Simulation summary

r2SCAN on HSE06 geometries gives hafnium-site barium in m-hafnium oxide (charge -1, spin 1/2, about C1 symmetry, nucleus: Ba with 8 O at 2.38 to 3.27 Å, part of the defect, 4.43 Å from the atom with the most spin) (remark: this charge is never the stable one; the isotropic part lacks core polarization) an isotropic ¹³⁷Ba hyperfine coupling a of 95.6 MHz and an anisotropic ¹³⁷Ba hyperfine parameter b (A∥ = a + 2b) of 30.4 MHz.